{"formula": "Be2BaN2", "sg": "I4/mcm", "xc": "an optimally tuned hybrid (PBE-based, with a spin-orbit correction)", "theoretical Eg,dir − Eg,fund (OT hybrid functional) [eV]": 0.06}
{"formula": "NbPdCu3S4", "sg": "P-43m", "xc": "PBE", "density ρ [g/cm3]": 5.15, "ΔE vs. competing phases [meV per atom]": 99, "cohesive energy [eV atom⁻¹]": 4.19}
{"formula": "NiAg2O4", "sg": "Imma", "xc": "r2SCAN", "ΔEf [eV atom⁻¹]": -0.4}
{"formula": "CoMnO5As", "sg": "C2/c", "xc": "r2SCAN+U", "mean atomic volume [Å^3/atom]": 12}